Simulation summary

## trigonal Zn3SSe2 [P31m]
r²SCAN0 results
theoretical band gap: 3.65 eV

## cubic TaTiK2O6 [Fm-3m]
PBEsol results
bulk modulus: 176 GPa

## Cs2RbWF6 [Fm-3m]
PBEsol results
lowest optical phonon at the zone centre (negative if imaginary): -99.20 cm⁻¹

## Nb11Os [Immm]
SevenNet-0 (machine-learned potential) results
remark: without LO-TO splitting
top optical phonon: 168 cm-1

## tetragonal Hg2CdMgSe4 [I-42m]
SOGGA11 results
mean electron mass: 0.14 m_e

## trigonal Si3C [P3m1]
GAM results
volume: 14.5 Å³/atom

## tetragonal Cu2RhTa [I-4m2]
MS1 results
density of states within about 0.2 eV of the Fermi level: 0.526 states/eV per atom
mean Fermi velocity: 2.190 10⁵ m/s

## In3Ga2As5 [I-4m2]
HSE06 results
theoretical smallest direct gap: 0.571 eV

## tetragonal InBN2 [P-4m2], under 4.5 GPa pressure
r2SCAN results
change in volume: -1.945 %

## tetragonal AgScTe2 [P-42_1m]
PET-OMAD-S (machine-learned potential) results
elastic constant C44: 35.05 GPa
Poisson's ratio (Hill average): 0.282
longitudinal speed of sound in a polycrystal: 3.589 km/s
transverse speed of sound in a polycrystal: 1.979 km/s
elastic Debye temperature: 223.4 K

## hexagonal AlAgTi [P6_3/mmc]
PET-OMat-S (machine-learned potential) results
remark: without LO-TO splitting
top optical phonon: 301 cm-1

## Y2PdAg [P4/mmm]
PBEsol results
energy of formation: -0.60 eV/atom

## Y2B2O4SeS [Cm]
DD-PBE0+SOC results
theoretical smallest direct gap: 4.883 eV

## monoclinic AuKRbAs [P2_1/m]
r2SCAN results
energy of formation: -0.62 eV/atom

## tetragonal NiLa2P2 [I4/mmm]
LDA results
density of states within about 0.2 eV of the Fermi level: 0.294 states/eV per atom

## rhombohedral Ga5As4Sb [R3m]
GFN1-xTB (tight binding) results
lowest optical phonon at the zone centre (negative if imaginary): 24.67 cm⁻¹